First-principles data

At the PBEsol level, NbPt (Pmma) shows a bulk modulus of 255 GPa.

At the PBEsol level, Pd3Cu (Pmm2) shows a calculated band gap of 0.00 eV.